GaAgCs2F6 (Fm-3m, no. 225)
functional: PBEsol
E_f: -2.44 eV/atom

AlPtPd2 (P4/mmm, no. 123)
functional: MS-B86bl
E_f: -0.60 eV/atom

Al2GaInP4 (I-4, no. 82)
functional: LDA
remark: doubtful: it includes the strain energy of another functional's geometry
E_f: -0.45 eV/atom

Sb3AlN3P (P3m1, no. 156)
functional: MACE-MPA-0 (machine-learned potential)
E_f: 0.10 eV/atom

Rb3Bi3Te2SSe3 (Cm)
functional: r2SCAN+D3(BJ)-ATM
remark: doubtful: it includes the strain energy of another functional's geometry
E_f: -0.85 eV/atom

Co2CrTe4 (P-42m)
functional: BEEF-vdW
remark: not the ground state; doubtful
E_f: 0.02 eV/atom

Ga2AgSbSe2 (I-4m2, no. 119)
functional: r²SCAN
E_f: -0.37 eV/atom

GaCd2NaSe3S (Cm, no. 8)
functional: MACE-MPA-0+D3(BJ) (machine-learned potential)
E_f: -0.75 eV/atom

Al8NiSc2 (P4/mmm, no. 123)
functional: optPBE-vdW
E_f: -0.49 eV/atom

NiCa4 (Pm-3m, no. 221)
functional: r2SCAN-L
E_f: -0.03 eV/atom

ZnIrMg (Amm2, no. 38)
functional: r2SCAN+SOC
E_f: -0.33 eV/atom

CoRuHfP2 (I-4m2, no. 119)
functional: HSE06
remark: doubtful: it includes the strain energy of another functional's geometry
E_f: -0.83 eV/atom

IrLiS2 (R-3m, no. 166)
functional: MACE-MPA-0+D3(BJ) (machine-learned potential)
E_f: -0.77 eV/atom

BiY4La4Sb3 (I4mm, no. 107)
functional: r2SCAN+SOC
E_f: -0.99 eV/atom

GaInTi2 (P4/mmm, no. 123)
functional: MS2
E_f: -0.41 eV/atom

Al4PAsSb2 (I-4, no. 82)
functional: r2SCAN+D3(BJ)
remark: doubtful: it includes the strain energy of another functional's geometry
E_f: -0.41 eV/atom

TiGe (P2_13, no. 198)
functional: r2SCAN-L
E_f: -0.41 eV/atom

Zr2VGa3 (R-3m)
functional: HSE06
E_f: -0.59 eV/atom

BiGa6Ca3Sb2 (C2/m, no. 12)
functional: HSE06
E_f: -0.36 eV/atom

GaAg2BaGe (I4mm, no. 107)
functional: HSE06
E_f: -0.33 eV/atom

Ti4C2PSe (P-6m2, no. 187)
functional: vdW-DF3-opt2
E_f: -1.16 eV/atom

Mg2RbCsSb2 (P4mm, no. 99)
functional: LDA
E_f: -0.69 eV/atom

Hf4SiC2P (P-6m2, no. 187)
functional: PBEsol
E_f: -1.02 eV/atom

MgGa2HfO6 (R3)
functional: PBEsol
E_f: -2.53 eV/atom